Relaxed structures from a DFT study of In on Cd's site at the Cd core of the 30° Shockley partial in CdTe (F-43m)

They can include metastable forms and reference structures, such as a clean host or a free molecule. Learned potentials proposed many of the starting structures, and made any amorphous part.

The defect in the dipole's cell (Cd287InTe288, net moment 1 μB), relaxed in r2SCAN:
576
Lattice="24.8616 -22.7179 1.0841 23.4425 22.7179 -1.3517 0 0 18.5481" pbc="T T T"
Cd 33.174 11.856 -0.662
Te 30.514 10.876 -0.55
Cd 17.085 11.773 -0.556
Te 27.879 7.083 -0.47
Cd 22.486 8.001 -0.461
Cd 30.541 8.045 -0.539
Te 22.475 10.846 -0.489
Cd 25.152 11.8 -0.488
Te 17.123 14.63 -0.543
Cd 19.814 15.564 -0.46
Cd 27.847 15.606 -0.493
Cd 27.958 4.25 -0.383
Te 25.171 14.641 -0.45
Te 19.886 18.411 -0.365
Te 27.897 18.443 -0.396
Cd 22.575 19.378 -0.346
Cd 31.094 -3.337 0.082
Te 36.627 -4.187 0.185
Cd 36.602 -7.059 0.308
Cd 15.029 -3.276 0.34
Te 17.761 -8.047 0.351
Cd 12.41 -7.105 0.617
Te 9.73 -8.043 0.745
Te 12.39 -4.3 0.7
Cd 39.319 -3.262 0.663
Cd 7.131 -3.295 0.874
Te 47.616 -0.496 0.887
Cd 44.964 0.47 0.947
Te 7.248 -0.456 1.025
Te 39.414 -0.416 1.063
Cd 4.604 0.511 1.115
Te 4.878 3.34 1.345
Cd 7.592 4.268 1.359
Cd 39.858 4.316 1.405
Te 7.657 7.116 1.446
Te 39.908 7.136 1.44
Cd 10.369 8.003 1.546
Te 13.123 3.193 1.623
Te 37.171 3.432 1.584
Cd 34.53 8.118 1.625
Te 34.526 10.934 1.646
Cd 13.068 11.816 1.63
Te 15.761 7.055 1.721
Cd 15.777 4.197 1.77
Te 31.894 7.097 1.772
Cd 18.444 7.989 1.808
Cd 26.525 8.024 1.849
Te 18.442 10.842 1.768
Te 26.499 10.862 1.828
Cd 21.124 11.784 1.827
Cd 29.171 11.824 1.773
Te 29.177 14.657 1.818
Te 21.254 3.3 1.915
Te 29.308 3.293 1.939
Cd 23.926 4.237 1.946
Cd 31.958 4.266 1.883
Te 23.852 7.077 1.863
Te 21.154 14.631 1.86
Cd 23.835 15.587 1.872
Cd 26.58 19.404 1.931
Te 34.737 -0.51 1.976
Cd 13.644 0.347 2.044
Te 23.899 18.429 1.968
Cd 21.482 0.472 2.137
Cd 29.503 0.464 2.121
Te 18.831 -0.487 2.192
Te 26.847 -0.494 2.152
Te 24.37 -4.261 2.364
Te 32.477 -4.268 2.415
Cd 19.003 -3.311 2.432
Cd 27.042 -3.326 2.35
Cd 35.159 -3.319 2.446
Cd 24.389 -18.446 2.469
Te 24.469 -15.609 2.544
Cd 27.153 -14.658 2.512
Te 27.174 -11.816 2.525
Cd 29.861 -10.883 2.536
Te 21.776 -8.038 2.54
Te 29.846 -8.037 2.482
Cd 24.449 -7.096 2.476
Cd 32.534 -7.12 2.535
Te 21.71 -19.419 2.55
Cd 19.144 -14.646 2.649
Te 35.246 -11.851 2.611
Cd 21.811 -10.87 2.576
Te 37.946 -8.034 2.64
Te 16.365 -4.294 2.622
Te 19.137 -11.819 2.679
Cd 16.417 -7.112 2.677
In 37.227 0.756 2.714
Cd 13.769 -10.872 2.86
Te 13.752 -8.055 2.917
Cd 40.643 -7.13 2.853
Te 40.708 -4.274 2.939
Cd 43.421 -3.36 3.046
Cd 11.113 -3.29 3.045
Cd 8.405 -7.09 3.074
Te 8.437 -4.265 3.174
Te 11.184 -0.475 3.268
Te 43.649 -0.522 3.257
Cd 40.988 0.384 3.347
Cd 8.571 0.552 3.332
Te 3.295 -0.471 3.434
Cd 0.637 0.483 3.487
Te 41.156 3.245 3.664
Te 8.952 3.356 3.683
Cd 38.58 8.105 3.764
Cd 11.716 4.213 3.862
Te 11.7 7.069 3.89
Te 35.889 7.227 3.936
Cd 35.932 4.426 3.954
Cd 14.398 7.98 4.035
Te 14.405 10.847 3.962
Cd 33.177 11.859 3.977
Te 17.209 3.294 4.124
Te 19.813 7.077 4.141
Cd 30.545 8.049 4.091
Te 22.476 10.855 4.149
Te 30.516 10.879 4.085
Cd 17.092 11.778 4.082
Cd 25.154 11.806 4.148
Te 17.123 14.633 4.091
Cd 27.848 15.611 4.143
Te 33.34 3.276 4.155
Cd 19.882 4.235 4.224
Cd 27.954 4.248 4.249
Te 27.882 7.083 4.165
Cd 22.493 8.012 4.178
Te 25.171 14.646 4.187
Cd 19.813 15.566 4.182
Te 27.9 18.448 4.239
Te 25.293 3.297 4.275
Te 19.882 18.412 4.285
Cd 22.571 19.38 4.295
Cd 33.489 0.418 4.375
Te 14.912 -0.506 4.53
Te 22.84 -0.482 4.467
Te 30.834 -0.506 4.458
Cd 17.538 0.489 4.527
Cd 25.499 0.467 4.459
Te 28.409 -4.266 4.68
Cd 23.017 -3.312 4.678
Cd 31.089 -3.334 4.716
Te 25.716 -19.4 4.78
Cd 28.407 -18.437 4.754
Te 28.494 -15.595 4.827
Cd 25.826 -10.878 4.843
Te 25.802 -8.038 4.798
Cd 28.482 -7.106 4.794
Te 20.357 -4.261 4.751
Te 36.642 -4.161 4.793
Cd 20.37 -18.465 4.871
Cd 23.135 -14.663 4.867
Cd 31.191 -14.661 4.855
Te 23.148 -11.825 4.89
Te 31.219 -11.81 4.857
Cd 33.918 -10.894 4.931
Te 33.926 -8.029 4.859
Cd 20.43 -7.09 4.86
Cd 36.603 -7.035 4.933
Cd 15.027 -3.298 4.938
Te 20.46 -15.628 4.952
Cd 17.801 -10.87 5.006
Te 17.768 -8.048 4.991
Te 15.122 -11.795 5.167
Cd 12.416 -7.109 5.251
Te 12.398 -4.296 5.345
Cd 39.37 -3.359 5.277
Te 9.734 -8.038 5.383
Cd 7.135 -3.29 5.503
Te 47.61 -0.495 5.532
Cd 37.318 0.737 5.5
Cd 44.953 0.466 5.601
Te 7.285 -0.453 5.662
Cd 12.471 0.349 5.75
Te 39.793 -0.567 5.757
Cd 4.634 0.507 5.759
Te 4.888 3.338 5.982
Cd 7.607 4.262 6.013
Cd 39.917 4.342 5.977
Te 7.662 7.111 6.094
Te 39.932 7.159 6.06
Te 13.026 3.185 6.175
Cd 10.38 7.981 6.233
Te 37.254 3.462 6.262
Cd 34.532 8.121 6.266
Te 34.528 10.937 6.288
Cd 13.061 11.82 6.265
Cd 15.74 4.097 6.413
Cd 31.968 4.26 6.431
Te 15.734 6.986 6.361
Te 31.897 7.095 6.401
Cd 18.407 7.961 6.449
Te 18.431 10.82 6.407
Cd 29.171 11.823 6.408
Te 23.856 7.081 6.5
Cd 26.528 8.028 6.481
Te 26.499 10.865 6.464
Cd 21.112 11.771 6.466
Te 21.15 14.62 6.499
Te 29.174 14.656 6.454
Cd 23.83 15.582 6.51
Te 21.263 3.302 6.558
Te 29.315 3.298 6.568
Cd 23.932 4.242 6.584
Te 23.898 18.425 6.606
Cd 26.579 19.4 6.568
Te 34.983 -0.429 6.688
Te 18.862 -0.485 6.847
Te 26.848 -0.489 6.791
Cd 21.508 0.474 6.781
Cd 29.503 0.47 6.765
Te 24.375 -4.255 7.003
Te 32.512 -4.239 7.038
Cd 27.048 -3.321 6.989
Cd 24.386 -18.446 7.1
Cd 27.153 -14.651 7.145
Te 29.86 -8.022 7.115
Cd 24.454 -7.091 7.114
Cd 18.99 -3.316 7.059
Cd 35.19 -3.257 7.051
Te 21.707 -19.419 7.177
Te 24.471 -15.607 7.178
Te 27.18 -11.809 7.16
Cd 21.821 -10.861 7.213
Cd 29.865 -10.87 7.168
Te 21.781 -8.03 7.179
Cd 32.549 -7.093 7.159
Cd 19.167 -14.632 7.278
Te 35.247 -11.867 7.261
Te 19.147 -11.808 7.317
Te 37.941 -8.031 7.269
Cd 16.418 -7.094 7.308
Te 16.351 -4.281 7.257
Cd 13.77 -10.865 7.495
Cd 40.648 -7.167 7.505
Te 13.754 -8.048 7.557
Te 40.712 -4.316 7.604
Cd 8.402 -7.091 7.712
Cd 43.409 -3.361 7.693
Cd 11.088 -3.263 7.666
Te 8.425 -4.268 7.812
Te 43.676 -0.523 7.943
Cd 8.646 0.459 7.999
Te 3.292 -0.474 8.062
Te 11.263 -0.51 8.079
Cd 0.636 0.486 8.123
Cd 41.067 0.521 8.052
Te 8.941 3.296 8.333
Te 41.194 3.336 8.299
Cd 38.587 8.098 8.382
Cd 11.713 4.058 8.526
Te 11.71 6.964 8.545
Cd 35.876 4.392 8.553
Te 35.9 7.2 8.568
Te 14.398 10.835 8.592
Cd 33.174 11.857 8.614
Cd 14.378 7.966 8.658
Cd 30.545 8.043 8.717
Te 30.514 10.875 8.719
Cd 17.087 11.76 8.723
Te 17.126 14.616 8.744
Te 17.183 3.248 8.767
Te 33.287 3.325 8.786
Te 19.805 7.061 8.772
Te 27.88 7.087 8.801
Cd 22.483 8.004 8.811
Te 22.472 10.848 8.786
Cd 25.15 11.802 8.784
Te 25.169 14.643 8.824
Cd 19.814 15.56 8.82
Cd 27.845 15.608 8.78
Te 25.298 3.299 8.91
Cd 19.848 4.213 8.852
Cd 27.959 4.254 8.874
Te 19.886 18.408 8.924
Te 27.895 18.445 8.878
Cd 22.577 19.374 8.936
Te 14.813 -0.569 8.992
Cd 33.53 0.508 8.953
Te 22.847 -0.482 9.114
Te 30.894 -0.495 9.075
Cd 17.42 0.406 9.14
Cd 25.503 0.47 9.098
Te 28.429 -4.253 9.314
Cd 23.014 -3.314 9.314
Cd 31.113 -3.33 9.339
Te 25.713 -19.398 9.414
Cd 28.404 -18.437 9.383
Te 25.813 -8.028 9.433
Cd 28.494 -7.096 9.427
Te 20.351 -4.255 9.386
Te 36.619 -4.176 9.424
Cd 20.431 -18.439 9.514
Te 28.487 -15.594 9.461
Cd 31.179 -14.653 9.486
Cd 23.154 -14.649 9.505
Te 23.159 -11.813 9.527
Te 31.214 -11.803 9.492
Cd 25.838 -10.868 9.48
Te 33.918 -8.017 9.493
Cd 20.427 -7.084 9.498
Te 20.477 -15.606 9.591
Cd 17.799 -10.866 9.639
Cd 33.909 -10.877 9.559
Te 17.764 -8.043 9.623
Cd 36.602 -7.052 9.57
Cd 15.029 -3.275 9.612
Te 15.122 -11.8 9.8
Cd 12.41 -7.104 9.89
Cd 39.327 -3.382 9.903
Te 9.73 -8.042 10.02
Te 12.389 -4.299 9.973
Cd 7.13 -3.293 10.148
Te 47.638 -0.501 10.184
Te 7.246 -0.455 10.3
Te 39.629 -0.519 10.306
Cd 44.994 0.47 10.268
Cd 4.601 0.512 10.393
Te 4.875 3.341 10.619
Cd 7.589 4.268 10.633
Cd 39.954 4.37 10.63
Te 7.656 7.117 10.72
Te 39.925 7.177 10.701
Cd 37.239 0.758 10.794
Cd 10.369 8.003 10.82
Te 13.122 3.193 10.897
Te 37.249 3.513 10.888
Cd 34.539 8.115 10.891
Te 34.529 10.931 10.921
Cd 13.067 11.814 10.9
Cd 15.777 4.197 11.044
Te 15.76 7.055 10.995
Te 31.895 7.112 11.039
Cd 29.17 11.825 11.04
Cd 31.934 4.286 11.091
Te 23.85 7.079 11.134
Cd 18.444 7.988 11.086
Cd 26.521 8.028 11.116
Te 18.442 10.841 11.051
Te 26.498 10.865 11.1
Cd 21.125 11.782 11.104
Te 21.155 14.629 11.14
Te 29.177 14.658 11.089
Cd 23.837 15.585 11.15
Te 21.251 3.301 11.186
Te 29.3 3.295 11.202
Cd 23.922 4.24 11.212
Te 23.901 18.427 11.25
Cd 26.582 19.403 11.209
Te 34.85 -0.498 11.346
Cd 13.644 0.347 11.315
Te 26.865 -0.488 11.419
Cd 21.477 0.473 11.407
Cd 29.523 0.467 11.372
Te 18.829 -0.487 11.465
Te 24.379 -4.254 11.637
Cd 27.053 -3.321 11.621
Cd 24.405 -18.442 11.746
Cd 24.457 -7.089 11.749
Te 32.499 -4.252 11.682
Cd 35.196 -3.35 11.717
Cd 19.002 -3.311 11.706
Te 21.726 -19.415 11.829
Te 24.476 -15.605 11.82
Cd 27.16 -14.652 11.786
Te 27.18 -11.81 11.799
Cd 21.821 -10.859 11.848
Cd 29.866 -10.874 11.81
Te 21.783 -8.028 11.813
Te 29.855 -8.027 11.755
Cd 32.543 -7.109 11.805
Cd 19.17 -14.625 11.915
Te 35.245 -11.851 11.884
Te 37.943 -8.034 11.907
Cd 16.418 -7.112 11.95
Te 16.364 -4.294 11.895
Te 19.146 -11.803 11.951
Cd 13.771 -10.873 12.13
Cd 40.642 -7.144 12.138
Te 13.752 -8.056 12.19
Te 40.697 -4.283 12.232
Cd 8.406 -7.088 12.348
Cd 43.41 -3.361 12.325
Cd 11.114 -3.29 12.319
Te 8.437 -4.264 12.447
Te 11.185 -0.475 12.541
Te 43.607 -0.514 12.557
Cd 40.985 0.507 12.636
Cd 8.573 0.553 12.605
Te 3.3 -0.473 12.717
Cd 0.644 0.484 12.785
Te 41.181 3.32 12.943
Te 8.952 3.357 12.956
Cd 38.585 8.103 13.034
Cd 11.717 4.214 13.135
Cd 35.852 4.405 13.213
Te 11.701 7.07 13.163
Te 35.895 7.207 13.207
Te 14.405 10.851 13.235
Cd 33.178 11.86 13.248
Cd 14.399 7.982 13.309
Te 17.209 3.294 13.398
Te 33.27 3.326 13.425
Te 19.814 7.075 13.417
Te 27.877 7.087 13.435
Cd 30.536 8.059 13.356
Te 22.479 10.852 13.424
Te 30.514 10.887 13.355
Cd 17.09 11.785 13.364
Cd 25.156 11.803 13.423
Te 17.119 14.643 13.383
Cd 27.851 15.608 13.417
Te 25.283 3.297 13.542
Cd 19.884 4.233 13.499
Cd 27.939 4.254 13.508
Cd 22.494 8.01 13.453
Te 25.175 14.643 13.462
Cd 19.812 15.569 13.458
Te 27.905 18.445 13.513
Cd 33.468 0.514 13.641
Te 19.876 18.418 13.563
Cd 22.57 19.379 13.573
Te 22.836 -0.483 13.735
Te 30.85 -0.503 13.717
Cd 25.493 0.467 13.715
Te 14.912 -0.506 13.802
Cd 17.538 0.49 13.801
Cd 23.017 -3.313 13.949
Cd 28.41 -18.436 14.032
Te 20.357 -4.262 14.025
Te 28.419 -4.259 13.953
Cd 31.102 -3.337 13.985
Te 25.719 -19.399 14.063
Te 28.493 -15.594 14.103
Cd 23.146 -14.652 14.142
Cd 31.191 -14.663 14.129
Te 31.216 -11.812 14.132
Cd 25.832 -10.872 14.116
Te 25.807 -8.032 14.071
Te 33.917 -8.034 14.135
Cd 20.429 -7.091 14.133
Cd 28.487 -7.101 14.067
Te 36.622 -4.192 14.087
Cd 20.424 -18.442 14.154
Te 20.467 -15.61 14.228
Te 23.152 -11.816 14.164
Cd 33.915 -10.9 14.205
Cd 36.601 -7.071 14.212
Cd 15.027 -3.299 14.212
Cd 17.799 -10.87 14.278
Te 17.766 -8.048 14.265
Te 15.119 -11.797 14.441
Cd 12.418 -7.111 14.525
Te 12.398 -4.297 14.618
Cd 39.33 -3.369 14.554
Te 9.734 -8.038 14.656
Cd 7.139 -3.29 14.778
Te 47.583 -0.493 14.814
Te 7.294 -0.453 14.938
Te 39.603 -0.506 14.946
Cd 44.923 0.467 14.899
Cd 12.473 0.351 15.021
Cd 4.644 0.507 15.038
Te 4.893 3.338 15.259
Cd 7.611 4.263 15.288
Cd 39.947 4.359 15.285
Te 39.92 7.168 15.343
Te 13.027 3.187 15.448
Te 7.664 7.111 15.368
Cd 37.214 0.753 15.51
Te 37.237 3.509 15.523
Cd 10.381 7.982 15.507
Cd 34.534 8.119 15.536
Cd 13.064 11.818 15.542
Te 15.734 6.988 15.635
Te 34.528 10.934 15.558
Cd 15.742 4.098 15.688
Cd 31.906 4.301 15.728
Te 31.886 7.123 15.673
Cd 18.408 7.961 15.724
Te 18.432 10.821 15.682
Te 26.501 10.862 15.739
Cd 21.115 11.77 15.741
Cd 29.172 11.821 15.685
Te 29.176 14.654 15.729
Te 21.264 3.299 15.832
Te 29.279 3.294 15.834
Te 23.857 7.077 15.775
Cd 26.529 8.025 15.758
Te 21.153 14.619 15.771
Cd 23.834 15.58 15.784
Cd 26.584 19.398 15.841
Cd 23.934 4.239 15.861
Te 23.902 18.423 15.878
Te 34.822 -0.517 15.973
Cd 29.474 0.465 16.012
Te 18.862 -0.486 16.12
Te 26.825 -0.496 16.05
Cd 21.508 0.472 16.053
Te 24.371 -4.26 16.275
Te 32.488 -4.257 16.324
Cd 18.989 -3.318 16.333
Cd 27.044 -3.326 16.261
Cd 24.388 -18.445 16.384
Cd 27.151 -14.655 16.421
Te 27.175 -11.813 16.435
Cd 29.861 -10.878 16.444
Te 29.85 -8.031 16.391
Cd 24.45 -7.095 16.387
Cd 32.538 -7.113 16.441
Cd 35.186 -3.368 16.38
Te 21.706 -19.42 16.471
Te 24.466 -15.608 16.456
Te 35.248 -11.866 16.535
Cd 21.817 -10.863 16.487
Te 21.777 -8.032 16.453
Te 16.35 -4.282 16.531
Cd 19.164 -14.629 16.557
Te 19.142 -11.807 16.591
Te 37.942 -8.032 16.552
Cd 16.418 -7.095 16.583
Cd 13.771 -10.868 16.773
Te 13.754 -8.051 16.832
Cd 40.635 -7.121 16.783
Te 40.678 -4.259 16.894
Cd 11.09 -3.264 16.94
Cd 8.404 -7.091 16.986
Cd 43.394 -3.353 16.965
Te 8.427 -4.268 17.086
Te 43.557 -0.506 17.203
Te 3.292 -0.476 17.332
Cd 8.653 0.46 17.276
Cd 40.92 0.504 17.338
Te 11.27 -0.512 17.351
Cd 0.638 0.484 17.39
Te 8.945 3.297 17.608
Te 41.156 3.322 17.605
Cd 38.581 8.091 17.684
Cd 11.716 4.059 17.8
Cd 35.826 4.395 17.843
Te 11.712 6.965 17.819
Te 35.889 7.2 17.844
Cd 14.38 7.967 17.933
Te 14.399 10.836 17.869
Te 17.184 3.248 18.041
Te 19.807 7.059 18.045
Te 33.236 3.343 18.051
Cd 19.851 4.21 18.128
Cd 33.418 0.537 18.224
Te 25.297 3.295 18.189
Te 14.814 -0.569 18.268
Te 30.811 -0.509 18.34
Te 22.844 -0.486 18.388
Cd 17.422 0.406 18.415
Cd 25.501 0.465 18.372
Te 28.411 -4.265 18.59
Cd 23.011 -3.318 18.587
Te 25.716 -19.4 18.692
Cd 28.407 -18.437 18.659
Te 28.487 -15.595 18.736
Te 25.803 -8.037 18.708
Cd 28.483 -7.107 18.705
Te 20.348 -4.259 18.66
Cd 20.397 -18.447 18.796
Cd 23.139 -14.658 18.781
Cd 31.179 -14.656 18.761
Te 23.149 -11.821 18.802
Te 31.213 -11.807 18.767
Cd 25.828 -10.877 18.755
Cd 33.909 -10.882 18.835
Te 33.916 -8.023 18.771
Cd 20.425 -7.088 18.774
Te 20.46 -15.614 18.869
Cd 17.795 -10.87 18.918
Te 15.118 -11.807 19.079
